Calculated properties

reaction Ir(CH2CHCHCH2)(Cp)* → Ir(CH2CHCHCH2)* + (Cp)* on Ir(100) by rev-vdW-DF2 (remark: this method puts whole depositions too far uphill) => reaction energy for separately adsorbed reactants and products -4.43 eV
a shorted capacitor of polar (Pca21) ZrO2 (001) between IrAl(110) electrodes, 8 cation planes thick, CsCl-type IrAl strained to fit the film, abrupt single-domain model, polarization counted from cubic fluorite, polarized from bottom to top, with one O moved from the film's outermost layer into the electrode at the top interface, one per 80 Å², neutral cell, planes counted from the interface that the polarization points away from by r2SCAN+rVV10 (remark: not checked against measurements) => avg. cation Bader charge, cation plane no. 1 2.54 e, avg. cation Bader charge, cation plane no. 2 2.68 e, avg. cation Bader charge, cation plane no. 3 2.68 e, avg. cation Bader charge, cation plane no. 4 2.68 e, avg. cation Bader charge, cation plane no. 5 2.68 e, avg. cation Bader charge, cation plane no. 6 2.68 e
O vacancy whose neighbors include 2 N in place of 2 O, near the interface of a-Al2O3 on a-InGaZnO4, 0.2 Å into the amorphous InGaZnO4 from interface 1 by TASK (remark: one site in one model; involves a charge at which two N have bonded as N2 or its anion; the defect moves or rebonds away from this site; includes a wider rearrangement of the stack; an unsure charge correction; the same calculation in HSE06 missed its lab check) => defect level (+3/0) above EV of a-InGaZnO4 1.81 eV
amorphous In-Ga-Zn-O (In:Ga:Zn = 1:3:2), O atom (of a hydroxyl; neighbours Ga at 1.88 Å (which has 5 O), Zn at 2.10 Å (5 O); H at 0.971 Å; 0.97 Å from the defect) at an O vacancy holding two H (charge +2; as one H on metal and a hydroxyl; the missing O was bonded to 1 Ga and 3 Zn; nearest metals Zn at 1.8 Å, Zn at 1.9 Å, Ga at 2.2 Å, Zn at 2.9 Å and Ga at 3.3 Å) by HSE06 ΔSCF on r2SCAN geometries (remark: a learned potential made the glass; without the cell's charged background, about 0.2 eV higher per unit of positive charge) => O 1s chemical shift in binding energy, referenced to the average of all O sites in the defect-free film 0.76 eV
lithium solute at the Σ5 (210)[001] coincidence-site-lattice symmetric tilt boundary in bcc molybdenum, substituting for Mo 0.4 Å from the boundary plane, one solute atom per 0.89 nm² by DFT-r2SCAN (remark: this method missed its lab check) => ΔE_seg (bulk Mo substitutional reference, negative = exothermic segregation) -0.55 eV
bare θ-TaN(0001), ending in Ta, surface Ta atom (bonded to H and 3 N, and to O of the adsorbate; level with the adsorbate-free surface's top heavy atom; one of 2 alike) beside reacted MeOH (split into CH3O (on Ta) and H (on Ta)), coverage 1.12 per nm² by r2SCAN ΔSCF on r2SCAN+rVV10 geometries (remark: its lab check passed, but had no case like this; the surface is metastable, as it has a lower form; its calibration, in a metal, may not carry over; other products may be lower) => Ta 4f7/2 binding energy (referenced to the Fermi level, calibrated to one measured line) 23.04 eV
(0001)-oriented wurtzite-phase ZnO, surface-hydroxylated to 5.6 bridging OH groups/nm², surface Zn atom (bonded to 4 O; 1.3 Å below the adsorbate-free surface's top heavy atom; one of 4 alike) beside reacted GaEt3 (split into C4H10Ga (on O) and C2H5 (on Zn)), coverage 0.92 per nm² by r2SCAN+rVV10 (remark: the slab has an unscreened polarization field; other products may be lower) => shortest Zn-O bond distance 1.96 angstrom, maximum bond distance r_max(Zn–O) 2.05 angstrom
magnesium oxide, Rh atom occupying a Mg lattice site (Rh_Mg), in its lowest form at each charge by DFT-r2SCAN (remark: the supercell may bias an open shell's anisotropy; not checked against measurements) => min. slope of formation energy vs. (001) biaxial tensile strain across orientational variants of the defect, charge 0 -99 meV/%, (dE_f/dε_∥)_max over orientations, (001) biaxial strain, tension positive, q = 0 25 meV/%, lowest slope of formation energy vs. tensile strain among defect orientations, uniaxial stress along [110], charge 0 -47 meV/%, strain derivative of the defect formation energy for uniaxial stress along [110] (tensile strain positive), charge state 0, maximum over defect orientations 12 meV/%
gaseous Cu(acac)(thf), name: (acetylacetonato)(tetrahydrofuran)copper by ωB97M-V//ωB97X-D3(BJ) (remark: not checked against measurements) => adiabatic ionisation energy 6.36 eV
entrance-channel complex of the gas-phase Mo(OH)2Cl2 + H2O → Mo(OH)3Cl + HCl protolysis, triplet by ωB97X-D3(BJ) => entropy with respect to the infinitely separated reactants (298 K, 1 bar) -145.4 J/(mol K), total Hirshfeld charge of the reactant 1 fragment -0.21 e, spin density summed over the first reactant's atoms 1.96
amorphous indium gallium oxide with an atomic In:Ga ratio of 1:1, O atom (bonded to 2 In and 2 Ga; 2.82 Å from the defect) at interstitial H (charge -1; as a hydroxyl; nearest metals Ga at 2.6 Å, In at 2.6 Å, In at 2.6 Å, Ga at 3.1 Å and In at 3.2 Å) by LAK on r2SCAN geometries (remark: such values missed their lab check; a learned potential made the glass; it may ionize in a larger cell; metals trap two of the electrons, and in HSE06 such forms are almost never as stable as charge +1; includes a lasting rearrangement of the glass) => oxygen-17 quadrupolar coupling C_Q 1.98 MHz
monoclinic hafnium oxide, Pb atom occupying a Hf lattice site (Pb_Hf), charge +1, spin 1/2, about C1 symmetry, nucleus: O with 3 Hf at 2.04 to 2.16 Å, 2.66 Å from the atom with the most spin by r2SCAN on HSE06 geometries (remark: in a test radical the isotropic part was over 25% off the all-electron value) => isotropic part of the ¹⁷O hyperfine tensor -14.9 MHz, ¹⁷O anisotropic HFCC A_aniso (A∥ = A_iso + 2A_aniso) -14.8 MHz
amorphous In-Ga-Zn-O (In:Ga:Zn = 3:2:1), Ga atom (bonded to 4 O at 1.83 to 1.91 Å), defect-free, quenched sample 4 by r2SCAN with semicore states (remark: such values missed their lab check; a learned potential made the glass) => nuclear quadrupole coupling constant C_Q of ⁷¹Ga 28.3 MHz
Ta(CH3)3Cl adsorbed on Al-terminated Al3Ta(110) precovered with 2.9 C2H5 per nm², 1.4 nm² cell by rev-vdW-DF2 => shortest bond between an Ta atom of the adsorbate and an Ta atom of the surface 2.66 angstrom, nearest surface Al distance from adsorbate Ta 2.79 angstrom, nearest surface Al distance from adsorbate C 2.19 angstrom, nearest surface Al distance from adsorbate Cl 2.51 angstrom, d_max(Ta-C) within the adsorbate 2.40 angstrom, internal Ta-Cl bond length of the adsorbate 2.48 angstrom
alpha-cristobalite SiO2 (101) surface carrying 4.9 × 10¹⁴ single silanols/cm², band of the rock of CH3 bonded to C (mixed with the Hf-O stretch of O bonded to C and Hf; the 3rd highest in wavenumber of 3 such; one mode per cell) at the reacting site after the step O-HfCl3* + iPrOH → O-HfCl2(OiPr)* + HCl (earlier: HfCl4 binds at O-H and loses Cl as HCl), 1.6 nm² cell by rev-vdW-DF2 (remark: such values missed their lab check in r2SCAN+rVV10; the product may have lower forms) => ν̃_harm 546 cm⁻¹
surface reaction NH3(ads) + F(ads) → NH2(ads) + HF(ads) on Pt(111) by r2SCAN+rVV10//rev-vdW-DF2 (remark: not checked against measurements) => reaction energy for separately adsorbed reactants and products 0.14 eV
N vacancy with added O near the SiO2–Si3N4 interface, 0.7 Å into the amorphous Si3N4 from interface 1 by DFT-HSE06 (remark: one site in one model; a metastable level; this method missed its lab check) => defect level (+1/0) above EV of a-Si3N4 3.44 eV, defect level (0/-1) above EV of a-Si3N4 3.12 eV
O vacancy near the Al2O3/4H-SiC(0001) interface, 3.4 Å into the amorphous Al2O3 from interface 1, the Si face, (0001), of 4H-SiC against Al2O3, total charge +1, reaction: H in the O vacancy → the vacancy + H on a nearby anion by HISS (remark: one path at one site in one model; may include a change elsewhere in the stack; more than one step, with one saddle converged; the products have a lower arrangement; not checked against measurements) => barrier height for the reverse reaction 1.48 eV
β-Ga2O3 in C2/m, Zn on Ga's site next to a vacancy of O, charge -1, on the O site with 3 Ga at 1.84 to 1.94 Å and the Ga site with 6 O at 1.94 to 2.07 Å, atom: O with 3 Ga at 1.85 to 2.03 Å and 1 Zn at 2.06 Å, 2.1 Å from the defect by PBEsol ΔSCF on r2SCAN geometries (remark: such values missed their lab check) => O 1s binding energy shift with respect to the corresponding site in the pristine bulk -0.54 eV, O 1s XPS chemical shift vs. the mean of all oxygen sites in the defect-free crystal -0.43 eV
O dangling bond (backed by two Al) with F in place of the O near the interface of amorphous Al2O3 on monolayer MoS2, 1.7 Å into the amorphous Al2O3 from interface 1 by HSE06+D3(BJ) (remark: one site in one model) => total spin magnetic moment (q = 0) 0.00 Bohr magnetons, shortest bond length of the F atom, to Al, charge state 0 1.766 angstrom, q_IAO(F), charge state 0 -0.50 e
Ru(0001) with one hcp-bound O atom per four top-layer Ru atoms (2×2 periodicity), Al atom (bonded to C and 2 Cl, and to O of the surface) of intact adsorbed AlMeCl2, coverage 0.99 per nm² by r2SCAN ΔSCF on r2SCAN+rVV10 geometries (remark: not checked against measurements) => core-level Al 2p3/2 binding-energy shift (relative to Al bonded to C and 2 Cl in gaseous AlMeCl2, after adding the adsorbate-free surface's work function) -2.14 eV, initial-state part of the Al 2p3/2 shift (relative to Al bonded to C and 2 Cl in gaseous AlMeCl2, after adding the adsorbate-free surface's work function) 0.07 eV, final-state (screening) part of the Al 2p3/2 shift (relative to Al bonded to C and 2 Cl in gaseous AlMeCl2, after adding the adsorbate-free surface's work function) -2.21 eV
anion-doped polar o-Hf0.5Zr0.5O2 with 3.12% of the anion sites occupied by N and 1.56% of the O sites vacant as charge compensation, (111) film at 0% biaxial strain, one quasi-random Hf16Zr16O61N2 cell, uniform polarization reversal with the polar and spacer layers swapping roles by DFT-PBEsol (remark: the same calculation in r2SCAN+rVV10 missed its lab check; real films switch at far lower fields) => intrinsic switching field from the maximum slope of the energy path, forward 12.5 MV/cm, homogeneous-switching coercive field from the path's steepest slope, backward 8.3 MV/cm
amorphous indium zinc oxide with an atomic In:Zn ratio of 2:1, Zn atom (bonded to 4 O; 3.72 Å from the defect) at an O vacancy with one H 3.7 Å away (charge -1; as H on metal; the missing O was bonded to 1 In and 2 Zn; the metals nearest to the vacant site are Zn at 1.7 Å, In at 1.8 Å, Zn at 1.8 Å, Zn at 3.0 Å and In at 3.4 Å) by HSE06 on r2SCAN geometries (remark: such values missed their lab check; a learned potential made the glass; it may ionize in a larger cell; metals trap two of the electrons, and in HSE06 such forms are almost never as stable as charge +1) => C_Q(⁶⁷Zn) 20.2 MHz
single ruthenium adatom at the B-type step edge, with its triangular microfacet, on hafnium (0001) by r2SCAN+rVV10 (remark: this method missed its lab check on barriers; the adatom is metastable, as it's lower once it enters or rearranges the surface; the slab's magnetism may be an artefact) => energy barrier for adatom hops across the upper terrace 0.193 eV, migration barrier along the step bottom, by hopping 0.152 eV, ES barrier for descent by exchange, E_saddle(step) − E_saddle(terrace) -0.092 eV
amorphous gallium zinc oxide with an atomic Ga:Zn ratio of 1:5, Zn atom (bonded to 4 O; 3.83 Å from the defect) at an O vacancy (charge +2; the missing O was bonded to 4 Zn; nearest metals Zn at 2.3 Å, Zn at 2.4 Å, Zn at 2.6 Å, Zn at 3.3 Å and Zn at 3.4 Å) by DFT-r2SCAN (remark: such values missed their lab check; a learned potential made the glass) => C_Q(⁶⁷Zn) -16.5 MHz, ηQ 0.81
β-ZrF4(100) with one added ZrF4 unit, reaction Zr* + 4 F* + 2 iPrOH(g) → ZrF2(OiPr)2(g) + 2 HF(g) at the added Zr atom (originally bonded to 6 F), 1.54 nm² cell by rev-vdW-DF2//r2SCAN+rVV10 (remark: r2SCAN+rVV10 missed its lab check on which materials etch) => energy change of the overall reaction per etched atom 2.05 eV
P on Si's site with added H near the interface of HfO2/SiO2 on Si0.75Ge0.25(001) strained to Si, 7.3 Å into the Si0.75Ge0.25 from interface 1, the upper (001) face of Si0.75Ge0.25 against SiO2 by HISS (remark: one site in one model; shallow levels aren't counted; the passivant doesn't stay bonded at the defect; its depth differs with its charge) => q(EF = E_VBM), Si0.75Ge0.25 2 e, charge state with the lowest formation energy for EF at the CBM of Si0.75Ge0.25 0.00 e
Ti substituting for Mo at the coincidence interface of tetragonal MoSi2(110) with Ta-terminated WC-type TaN(0001), one solute atom per 0.71 nm², matched at 4:9 surface cells, rotated by 0.1°, TaN strained by 2.8% and 2.5% by DFT-PBEsol (remark: the same calculation in r2SCAN missed its lab check; an idealized interface, with no sites tried inside the TaN; the conductor would break within itself first) => ΔW_sep per solute atom (Rice-Wang), solute on the TaN fracture surface, negative for embrittlement 1.78 eV
amorphous indium zinc oxide with an atomic In:Zn ratio of 1:3, O atom (bonded to 3 In and 1 Zn; 3.88 Å from the defect) at interstitial H (charge -1; as a hydroxyl; nearest metals Zn at 2.4 Å, Zn at 2.9 Å, In at 2.9 Å, Zn at 2.9 Å and In at 3.0 Å) by DFT-r2SCAN (remark: such values missed their lab check; a learned potential made the glass; it may ionize in a larger cell; metals trap two of the electrons, and in HSE06 such forms are almost never as stable as charge +1; includes a lasting rearrangement of the glass) => oxygen-17 quadrupolar coupling C_Q 4.00 MHz, ηQ 0.54
reaction of gaseous Mo(CH2CHCH2)Cp(CO)2 with BCl3 to give MoCpCl(CO)2 and BCl2CH2CHCH2 by ωB97X-D3(BJ) => singlet TS entropy with respect to the isolated reactants (step 2 of 2, 298 K, 1 bar) -166.9 J/(mol K), zero-point correction to the barrier measured from the separated reactants for step 2 of 2 on the singlet pathway 2.4 kJ mol⁻¹
the aqueous cleavage of the B-O bond of [B(OH)F2-OSiH3]⁻ (a cluster model of borosilicate glass) by HF with H3O⁺, 3 further explicit waters, etchant at 1 mol/L, its parts already together, dissociative path by r2SCAN-D4/SMD//B3LYP-D4 (remark: this method missed its lab check) => free energy of the pre-reaction complex with respect to the isolated reactants at 25 °C -13.9 kJ mol⁻¹, Gibbs free energy of the product complex relative to the separated reactants at 25 °C -25.6 kJ mol⁻¹
Si(111) with a single hydrogen atom chemisorbed on each first-layer silicon atom, etch step (*Si)3SiBr + H2O(g) → (*Si)2SiBr(OH) + *SiH (H2O breaking the Si-Si back bond), 1.15 nm² cell by r2SCAN+rVV10 => ΔE_ZPE of adsorption into the pre-reaction state 0.04 eV, zero-point energy correction to the reaction energy relative to the separated reactants 0.02 eV